Computed values

amorphous In-Ga oxide (In:Ga = 1:5), O atom (bonded to 1 In and 2 Ga; to 2 In and 2 Ga without the defect; 3.75 Å from the defect) at an O vacancy holding one H (charge +1; as H on metal; the missing O was bonded to 1 In and 2 Ga; nearest metals Ga at 1.8 Å, In at 2.3 Å, Ga at 3.0 Å, Ga at 3.6 Å and Ga at 3.7 Å) by LAK on r2SCAN geometries (remark: such values missed their lab check; a learned potential made the glass; includes a lasting rearrangement of the glass) => quadrupole coupling C_Q of ¹⁷O 4.53 MHz
Ga-Zn-O in the amorphous phase (Ga:Zn at. ratio 1:2), O atom (bonded to 1 Ga and 2 Zn at 1.84 to 2.01 Å), quenched, defect-free, sample ID 7 by HSE06 on r2SCAN geometries (remark: such values missed their lab check; a learned potential made the glass) => quadrupole coupling C_Q of ¹⁷O -3.98 MHz
In-Zn-O in the amorphous phase (In:Zn at. ratio 1:3), O atom (bonded to 2 In and 2 Zn; 3.85 Å from the defect) at an O vacancy holding two H (charge 0; as two H on metals; the missing O was bonded to 3 In and 1 Zn; nearest metals In at 1.7 Å, Zn at 2.3 Å, In at 2.4 Å, In at 2.7 Å and In at 3.6 Å) by r2SCAN (remark: such values missed their lab check; a learned potential made the glass; the sign means little, as η is near 1) => quadrupole coupling C_Q of ¹⁷O 1.61 MHz, field-gradient asymmetry η 0.96
amorphous In-Ga oxide (In:Ga = 1:1), O atom (bonded to 3 In and 1 Ga; to 2 In and 1 Ga without the defect; 2.96 Å from the defect) at interstitial H (charge -1; as H on metal; nearest metals Ga at 1.8 Å, In at 1.9 Å, In at 3.0 Å, In at 3.6 Å and In at 3.7 Å) by HSE06 on r2SCAN geometries (remark: such values missed their lab check; a learned potential made the glass; usually not the lowest form at this charge; includes a lasting rearrangement of the glass) => quadrupole coupling C_Q of ¹⁷O 3.18 MHz
amorphous In-Zn oxide (In:Zn = 1:2), O atom (bonded to 1 In and 3 Zn; 3.47 Å from the defect) at interstitial H (charge +1; as a hydroxyl; nearest metals Zn at 2.3 Å, Zn at 2.5 Å, In at 2.7 Å, In at 2.7 Å and In at 2.7 Å) by LAK on r2SCAN geometries (remark: such values missed their lab check; a learned potential made the glass; the sign means little, as η is near 1) => quadrupole coupling C_Q of ¹⁷O 2.39 MHz
amorphous In-Ga-Zn oxide (In:Ga:Zn = 1:4:1), O atom (bonded to 1 In, 1 Ga and 1 Zn; 3.26 Å from the defect) at an O vacancy holding one H (charge -1; as H on metal; the missing O was bonded to 1 In, 2 Ga and 1 Zn; nearest metals Zn at 2.1 Å, In at 2.2 Å, Ga at 2.2 Å, Ga at 2.8 Å and Zn at 3.1 Å) by r2SCAN (remark: such values missed their lab check; a learned potential made the glass; it may ionize in a larger cell; metals trap two of the electrons, and in HSE06 such forms are almost never as stable as charge +1) => quadrupole coupling C_Q of ¹⁷O 4.25 MHz, field-gradient asymmetry η 0.60
a-InGaZnO (In:Ga:Zn = 10:1:1), O atom (bonded to 3 In and 1 Zn; 2.63 Å from the defect) at an O vacancy holding two H (charge 0; as two H on metals; the missing O was bonded to 3 In and 1 Ga; nearest metals Ga at 1.8 Å, In at 2.3 Å, In at 2.4 Å, In at 2.5 Å and In at 3.6 Å) by HSE06 on r2SCAN geometries (remark: such values missed their lab check; a learned potential made the glass; includes a lasting rearrangement of the glass) => quadrupole coupling C_Q of ¹⁷O 1.74 MHz
Ga-Zn-O in the amorphous phase (Ga:Zn at. ratio 5:1), O atom (bonded to 1 Ga and 2 Zn; to 2 Ga and 1 Zn without the defect; 3.86 Å from the defect) at an O vacancy (charge 0; the missing O was bonded to 2 Ga and 1 Zn; nearest metals Ga at 1.6 Å, Ga at 1.7 Å, Zn at 2.6 Å, Ga at 3.0 Å and Ga at 3.3 Å) by r2SCAN (remark: such values missed their lab check; a learned potential made the glass) => quadrupole coupling C_Q of ¹⁷O 4.31 MHz, field-gradient asymmetry η 0.85
a-InGaZnO (In:Ga:Zn = 1:3:6), O atom (bonded to 1 In, 1 Ga and 2 Zn; 3.85 Å from the defect) at interstitial H (charge -1; as H on metal; nearest metals Ga at 1.6 Å, Ga at 2.0 Å, Ga at 2.9 Å, In at 3.0 Å and Zn at 3.3 Å) by r2SCAN (remark: such values missed their lab check; a learned potential made the glass; usually not the lowest form at this charge) => quadrupole coupling C_Q of ¹⁷O 2.31 MHz, field-gradient asymmetry η 0.61
a-InGaZnO (In:Ga:Zn = 1:1:2), O atom (bonded to 2 Ga and 1 Zn; 3.39 Å from the defect) at an O vacancy holding two H (charge +2; as one H on metal and a hydroxyl; the missing O was bonded to 1 Ga and 2 Zn; nearest metals Ga at 1.9 Å, Zn at 2.0 Å, Zn at 2.5 Å, Ga at 3.3 Å and Zn at 3.4 Å) by r2SCAN (remark: such values missed their lab check; a learned potential made the glass) => quadrupole coupling C_Q of ¹⁷O 4.76 MHz, field-gradient asymmetry η 0.12
a-InGaZnO (In:Ga:Zn = 2:3:1), O atom (bonded to 2 In, 1 Ga and 1 Zn; 2.52 Å from the defect) at interstitial H (charge -1; as H on metal; nearest metals Ga at 1.9 Å, Ga at 2.0 Å, In at 2.0 Å, Zn at 2.6 Å and In at 3.3 Å) by LAK on r2SCAN geometries (remark: such values missed their lab check; a learned potential made the glass; usually not the lowest form at this charge) => quadrupole coupling C_Q of ¹⁷O -1.62 MHz
a-InGaZnO (In:Ga:Zn = 3:2:1), O atom (bonded to 1 In and 2 Ga; 3.03 Å from the defect) at an O vacancy holding one H (charge -1; as H on metal; the missing O was bonded to 2 In, 1 Ga and 1 Zn; nearest metals Zn at 1.8 Å, Ga at 2.0 Å, In at 2.2 Å, In at 2.6 Å and In at 3.3 Å) by r2SCAN (remark: such values missed their lab check; a learned potential made the glass; it may ionize in a larger cell; metals trap two of the electrons, and in HSE06 such forms are almost never as stable as charge +1; includes a lasting rearrangement of the glass) => quadrupole coupling C_Q of ¹⁷O 5.59 MHz, field-gradient asymmetry η 0.53
amorphous In-Ga-Zn oxide (In:Ga:Zn = 4:1:1), O atom (bonded to 2 In and 1 Ga; to 1 In and 2 Ga without the defect; 3.31 Å from the defect) at interstitial H (charge -1; as a hydroxyl; nearest metals Ga at 2.5 Å, Ga at 2.5 Å, In at 2.6 Å, In at 2.7 Å and In at 2.8 Å) by r2SCAN (remark: such values missed their lab check; a learned potential made the glass; the structure isn't a minimum in HSE06; metals trap two of the electrons, and in HSE06 such forms are almost never as stable as charge +1) => quadrupole coupling C_Q of ¹⁷O 4.01 MHz, field-gradient asymmetry η 0.13
In-Ga-O in the amorphous phase (In:Ga at. ratio 2:1), O atom (neighbours Ga at 1.84 Å (which has 4 O), Ga at 1.89 Å (4 O), In at 2.18 Å (5 O); 3.05 Å from the defect) at an O vacancy holding one H (charge -1; as H on metal; the missing O was bonded to 1 In and 2 Ga; nearest metals In at 1.5 Å, Ga at 2.1 Å, Ga at 2.1 Å, In at 3.2 Å and Ga at 3.4 Å) by r2SCAN (remark: such values missed their lab check; a learned potential made the glass; the structure isn't a minimum in HSE06; it may ionize in a larger cell; metals trap two of the electrons, and in HSE06 such forms are almost never as stable as charge +1) => quadrupole coupling C_Q of ¹⁷O 5.17 MHz, field-gradient asymmetry η 0.31
In-Ga-O in the amorphous phase (In:Ga at. ratio 1:2), O atom (bonded to 2 In and 1 Ga; 2.66 Å from the defect) at interstitial H (charge -1; as H on metal; nearest metals Ga at 1.6 Å, In at 1.9 Å, Ga at 2.9 Å, Ga at 3.3 Å and In at 3.6 Å) by HSE06 on r2SCAN geometries (remark: such values missed their lab check; a learned potential made the glass; usually not the lowest form at this charge) => quadrupole coupling C_Q of ¹⁷O 3.70 MHz
a-InGaZnO (In:Ga:Zn = 5:1:6), O atom (bonded to 2 In, 1 Ga and 1 Zn at 1.95 to 2.27 Å), quenched, defect-free, sample ID 6 by HSE06 on r2SCAN geometries (remark: such values missed their lab check; a learned potential made the glass; the sign means little, as η is near 1) => quadrupole coupling C_Q of ¹⁷O 2.30 MHz
a-InGaZnO (In:Ga:Zn = 3:1:1), O atom (of a hydroxyl; neighbours In at 2.23 Å (which has 6 O), In at 2.24 Å (6 O), Zn at 2.34 Å (6 O); H at 0.974 Å; 0.97 Å from the defect) at interstitial H (charge +1; as a hydroxyl; nearest metals In at 2.4 Å, Zn at 2.5 Å, Zn at 2.6 Å, In at 2.6 Å and In at 2.6 Å) by HSE06 on r2SCAN geometries (remark: such values missed their lab check; a learned potential made the glass) => quadrupole coupling C_Q of ¹⁷O -5.77 MHz, field-gradient asymmetry η 0.19
In-Zn-O in the amorphous phase (In:Zn at. ratio 2:1), O atom (bonded to 2 In and 1 Zn; 3.08 Å from the defect) at an O vacancy holding two H (charge 0; as two H on metals; the missing O was bonded to 4 In; nearest metals In at 1.7 Å, In at 2.4 Å, In at 2.4 Å, In at 2.8 Å and Zn at 3.7 Å) by LAK on r2SCAN geometries (remark: such values missed their lab check; a learned potential made the glass; includes a lasting rearrangement of the glass) => quadrupole coupling C_Q of ¹⁷O 4.02 MHz
a-InGaZnO4 (cooling rate 3 K/ps), O atom (bonded to 1 In, 1 Ga and 2 Zn; 3.28 Å from the defect) at an O vacancy (charge 0; the missing O was bonded to 2 In and 1 Ga; nearest metals In at 1.4 Å, In at 2.3 Å, Ga at 2.4 Å, In at 3.1 Å and Zn at 3.2 Å) by HSE06 on r2SCAN geometries (remark: such values missed their lab check; a learned potential made the glass) => quadrupole coupling C_Q of ¹⁷O -2.20 MHz
Ga-Zn-O in the amorphous phase (Ga:Zn at. ratio 2:1), O atom (bonded to 2 Ga and 2 Zn at 1.99 to 2.13 Å), quenched, defect-free, sample ID 4 by HSE06 on r2SCAN geometries (remark: such values missed their lab check; a learned potential made the glass) => quadrupole coupling C_Q of ¹⁷O 2.36 MHz
Ga-Zn-O in the amorphous phase (Ga:Zn at. ratio 1:1), O atom (bonded to 2 Ga and 1 Zn; 2.79 Å from the defect) at an O vacancy holding one H (charge +1; as H on metal; the missing O was bonded to 2 Ga and 1 Zn; nearest metals Ga at 1.8 Å, Ga at 2.7 Å, Zn at 3.0 Å, Zn at 3.5 Å and Ga at 3.6 Å) by r2SCAN (remark: such values missed their lab check; a learned potential made the glass) => quadrupole coupling C_Q of ¹⁷O 5.11 MHz, field-gradient asymmetry η 0.45
a-InGaZnO (In:Ga:Zn = 1:2:1), O atom (bonded to 1 In and 2 Ga; 2.71 Å from the defect) at an O vacancy (charge +2; the missing O was bonded to 1 In and 2 Ga; nearest metals Ga at 2.0 Å, In at 2.4 Å, Ga at 3.0 Å, Ga at 3.1 Å and Ga at 3.2 Å) by LAK on r2SCAN geometries (remark: such values missed their lab check; a learned potential made the glass) => quadrupole coupling C_Q of ¹⁷O 4.75 MHz
amorphous In-Zn oxide (In:Zn = 5:1), O atom (bonded to 4 In; 3.32 Å from the defect) at interstitial H (charge -1; as H on metal; nearest metals In at 1.8 Å, In at 2.1 Å, In at 2.8 Å, In at 3.1 Å and In at 3.2 Å) by r2SCAN (remark: such values missed their lab check; a learned potential made the glass; usually not the lowest form at this charge) => quadrupole coupling C_Q of ¹⁷O 2.19 MHz, field-gradient asymmetry η 0.69
amorphous In-Ga-Zn oxide (In:Ga:Zn = 2:1:3), O atom (bonded to 1 In and 2 Ga; 3.04 Å from the defect) at an O vacancy (charge 0; the missing O was bonded to 1 Ga and 3 Zn; nearest metals Ga at 1.6 Å, Zn at 1.7 Å, Zn at 1.9 Å, Zn at 2.4 Å and Zn at 3.4 Å) by HSE06 on r2SCAN geometries (remark: such values missed their lab check; a learned potential made the glass) => quadrupole coupling C_Q of ¹⁷O 4.10 MHz
amorphous Ga-Zn oxide (Ga:Zn = 1:5), O atom (neighbours Ga at 1.84 Å (which has 4 O), Zn at 1.93 Å (4 O), Zn at 1.96 Å (4 O); 3.05 Å from the defect) at an O vacancy holding one H (charge +1; as H on metal; the missing O was bonded to 4 Zn; nearest metals Zn at 1.9 Å, Zn at 2.0 Å, Zn at 2.0 Å, Zn at 2.4 Å and Zn at 3.1 Å) by HSE06 on r2SCAN geometries (remark: such values missed their lab check; a learned potential made the glass) => quadrupole coupling C_Q of ¹⁷O 5.38 MHz, field-gradient asymmetry η 0.11
amorphous In2O3, O atom (bonded to 4 In at 2.09 to 2.30 Å), defect-free, quenched sample 5 by HSE06 on r2SCAN geometries (remark: such values missed their lab check; a learned potential made the glass) => quadrupole coupling C_Q of ¹⁷O 1.56 MHz
amorphous In-Zn oxide (In:Zn = 1:5), O atom (bonded to 4 Zn; 2.99 Å from the defect) at an O vacancy (charge 0; the missing O was bonded to 1 In and 3 Zn; nearest metals Zn at 1.5 Å, Zn at 2.0 Å, Zn at 2.4 Å, In at 2.5 Å and Zn at 3.1 Å) by HSE06 on r2SCAN geometries (remark: such values missed their lab check; a learned potential made the glass) => quadrupole coupling C_Q of ¹⁷O 1.39 MHz
amorphous In-Ga-Zn oxide (In:Ga:Zn = 1:3:2), O atom (bonded to 2 Ga and 1 Zn at 1.85 to 1.94 Å), defect-free, quenched sample 8 by r2SCAN (remark: such values missed their lab check; a learned potential made the glass) => quadrupole coupling C_Q of ¹⁷O 2.83 MHz, field-gradient asymmetry η 0.63
a-InGaZnO (In:Ga:Zn = 2:1:2), O atom (bonded to 1 In, 1 Ga and 1 Zn at 1.84 to 2.05 Å), quenched, defect-free, sample ID 5 by HSE06 on r2SCAN geometries (remark: such values missed their lab check; a learned potential made the glass) => quadrupole coupling C_Q of ¹⁷O 5.85 MHz
In-Ga-O in the amorphous phase (In:Ga at. ratio 3:1), O atom (bonded to 3 In and 1 Ga; 2.43 Å from the defect) at an O vacancy (charge 0; the missing O was bonded to 2 In and 2 Ga; nearest metals Ga at 1.5 Å, Ga at 1.7 Å, In at 2.5 Å, In at 2.7 Å and In at 3.6 Å) by HSE06 on r2SCAN geometries (remark: such values missed their lab check; a learned potential made the glass) => quadrupole coupling C_Q of ¹⁷O -3.02 MHz
a-InGaZnO (In:Ga:Zn = 2:1:1), O atom (bonded to 1 In and 2 Ga; to 1 In, 2 Ga and 1 Zn without the defect; 2.08 Å from the defect) at an O vacancy (charge 0; the missing O was bonded to 2 In, 1 Ga and 1 Zn; nearest metals Ga at 2.2 Å, Zn at 2.2 Å, In at 2.3 Å, In at 2.6 Å and In at 3.0 Å) by LAK on r2SCAN geometries (remark: such values missed their lab check; a learned potential made the glass; includes a lasting rearrangement of the glass) => quadrupole coupling C_Q of ¹⁷O 3.34 MHz
amorphous In-Ga-Zn oxide (In:Ga:Zn = 1:1:4), O atom (bonded to 3 In and 1 Zn; 3.25 Å from the defect) at an O vacancy with one H 3.0 Å away (charge -1; as H on metal; the missing O was bonded to 1 In and 2 Zn; the metals nearest to the vacant site are In at 1.5 Å, Zn at 1.7 Å, Zn at 2.6 Å, Ga at 3.1 Å and Zn at 3.1 Å) by r2SCAN (remark: such values missed their lab check; a learned potential made the glass; metals trap two of the electrons, and in HSE06 such forms are almost never as stable as charge +1) => quadrupole coupling C_Q of ¹⁷O 2.13 MHz, field-gradient asymmetry η 0.23